Calculated properties

Within binary-encounter-Bethe (BEB) theory on G0W0 levels//ωB97X-D3(BJ), gaseous ZnH(hmds) (name: (bis(trimethylsilyl)amido)hydridozinc) (remark: not checked against measurements) is found to have a k_ion (Maxwellian electrons, kBT = 2 eV) of 7.3e-16 m³/s, a k_ion (Maxwellian electrons, kBT = 3 eV) of 6.2e-15 m³/s, a k_ion (Maxwellian electrons, kBT = 5 eV) of 4.2e-14 m³/s and a k_ion (Maxwellian electrons, kBT = 10 eV) of 2.2e-13 m³/s.
gaseous RuMe4 (name: tetramethylruthenium) was studied in binary-encounter-Bethe (BEB) theory on Hartree-Fock orbitals with an ωB97M-V threshold (remark: not checked against measurements), where its k_ion (Maxwellian electrons, kBT = 2 eV) equals 9.5e-16 m³/s, its k_ion (Maxwellian electrons, kBT = 3 eV) equals 5.6e-15 m³/s, its k_ion (Maxwellian electrons, kBT = 5 eV) equals 3e-14 m³/s and its k_ion (Maxwellian electrons, kBT = 10 eV) equals 1.4e-13 m³/s.
Within binary-encounter-Bethe (BEB) theory on Hartree-Fock orbitals with an ωB97M-V threshold, gaseous SnMe3(NiPr2) (name: (diisopropylamido)trimethyltin) (remark: not checked against measurements) is found to have a k_ion (Maxwellian electrons, kBT = 2 eV) of 9.8e-16 m³/s, a k_ion (Maxwellian electrons, kBT = 3 eV) of 6.5e-15 m³/s, a k_ion (Maxwellian electrons, kBT = 5 eV) of 4e-14 m³/s and a k_ion (Maxwellian electrons, kBT = 10 eV) of 2.1e-13 m³/s.
Within binary-encounter-Bethe (BEB) theory on G0W0 levels//ωB97X-D3(BJ), gaseous WMe (name: methyltungsten) (remark: not checked against measurements) is found to have a k_ion (Maxwellian electrons, kBT = 2 eV) of 1.3e-15 m³/s, a k_ion (Maxwellian electrons, kBT = 3 eV) of 6.9e-15 m³/s, a k_ion (Maxwellian electrons, kBT = 5 eV) of 3e-14 m³/s and a k_ion (Maxwellian electrons, kBT = 10 eV) of 1.1e-13 m³/s.
Within binary-encounter-Bethe (BEB) theory on G0W0 levels//ωB97X-D3(BJ), gaseous Bi(NH2)2 (name: diamidobismuth) (remark: not checked against measurements) is found to have a k_ion (Maxwellian electrons, kBT = 2 eV) of 9.8e-16 m³/s, a k_ion (Maxwellian electrons, kBT = 3 eV) of 5.2e-15 m³/s, a k_ion (Maxwellian electrons, kBT = 5 eV) of 2.4e-14 m³/s and a k_ion (Maxwellian electrons, kBT = 10 eV) of 9.7e-14 m³/s.
Within binary-encounter-Bethe (BEB) theory on G0W0 levels//ωB97X-D3(BJ), gaseous SnH2(tBu) (name: (tert-butyl)dihydridotin) (remark: not checked against measurements) is found to have a k_ion (Maxwellian electrons, kBT = 2 eV) of 7.4e-16 m³/s, a k_ion (Maxwellian electrons, kBT = 3 eV) of 5e-15 m³/s, a k_ion (Maxwellian electrons, kBT = 5 eV) of 2.8e-14 m³/s and a k_ion (Maxwellian electrons, kBT = 10 eV) of 1.3e-13 m³/s.
Within binary-encounter-Bethe (BEB) theory on G0W0 levels//ωB97X-D3(BJ), gaseous GeS (name: germanium monosulfide) (remark: not checked against measurements) is found to have a k_ion (Maxwellian electrons, kBT = 2 eV) of 4.2e-16 m³/s, a k_ion (Maxwellian electrons, kBT = 3 eV) of 3e-15 m³/s, a k_ion (Maxwellian electrons, kBT = 5 eV) of 1.7e-14 m³/s and a k_ion (Maxwellian electrons, kBT = 10 eV) of 7.3e-14 m³/s.
Within binary-encounter-Bethe (BEB) theory on G0W0 levels//ωB97X-D3(BJ), gaseous IrOF3 (name: trifluorooxoiridium) (remark: not checked against measurements) is found to have a k_ion (Maxwellian electrons, kBT = 2 eV) of 5.8e-17 m³/s, a k_ion (Maxwellian electrons, kBT = 3 eV) of 7.2e-16 m³/s, a k_ion (Maxwellian electrons, kBT = 5 eV) of 6.7e-15 m³/s and a k_ion (Maxwellian electrons, kBT = 10 eV) of 4.7e-14 m³/s.
gaseous Zr(MeCp) (name: (methylcyclopentadienyl)zirconium) was studied in binary-encounter-Bethe (BEB) theory on G0W0 levels//ωB97X-D3(BJ) (remark: not checked against measurements; a ground state's spin is unsure), where its k_ion (Maxwellian electrons, kBT = 2 eV) equals 5.3e-15 m³/s, its k_ion (Maxwellian electrons, kBT = 3 eV) equals 2e-14 m³/s, its k_ion (Maxwellian electrons, kBT = 5 eV) equals 6.9e-14 m³/s and its k_ion (Maxwellian electrons, kBT = 10 eV) equals 2.3e-13 m³/s.
gaseous Ni(OH)(hfac) (name: (hexafluoroacetylacetonato)(hydroxo)nickel) was studied in binary-encounter-Bethe (BEB) theory on Hartree-Fock orbitals with an ωB97M-V threshold (remark: not checked against measurements; its ionization threshold is unsure), where its k_ion (Maxwellian electrons, kBT = 2 eV) equals 1.4e-16 m³/s, its k_ion (Maxwellian electrons, kBT = 3 eV) equals 1.3e-15 m³/s, its k_ion (Maxwellian electrons, kBT = 5 eV) equals 1.1e-14 m³/s and its k_ion (Maxwellian electrons, kBT = 10 eV) equals 7.7e-14 m³/s.